GaB2N3 (space group Imm2), under biaxial strain of +0.8% in the (001) plane / GW (G₀W₀@PBEsol) / computed minimum direct band gap: 4.541 eV
ordered Hg0.8Zn0.2S (space group R3m) / PBE0+D3(BJ)-ATM / computed minimum direct band gap: 1.252 eV
BiScY2O6 (space group R3) / PBEsol / computed minimum direct band gap: 3.199 eV
Al2GaYN4 (space group Pmm2) / PBEsol / computed minimum direct band gap: 0.750 eV
Hf2CaBaO6 (space group Pmm2) / r2SCAN / computed minimum direct band gap: 4.378 eV
CdAs (space group Pbca) / HSE06 (remark: doubtful: the step to a band edge, which was taken from another method's bands, may not hold here) / computed minimum direct band gap: 0.726 eV
SnPbP2 (space group R3m) / HSEsol / computed minimum direct band gap: 1.449 eV
ordered Sn0.5Si0.5O2 (space group Cmmm), under biaxial strain of +1.5% in the (010) plane / GW (G₀W₀@LDA) / computed minimum direct band gap: 3.798 eV